First-principles data

- unsupported (101) nanosheet comprising 5 cationic layers of t-Hf0.5Zr0.5O2 (P42/nmc), indexing cell: 3.6 × 3.6 × 5.2 Å, cation order: alternating Hf/Zr planes, H2O coverage: 1 per 45 Å² cell on each face: LDA on r2SCAN+rVV10 geometries (remark: not checked against measurements) E − E_ref (ref.: bulk monoclinic P21/c with isolated H2O at 0 K) 288.4 meV per cation, energy of the parent bulk crystal relative to the bulk monoclinic (P21/c) phase 84.7 meV per cation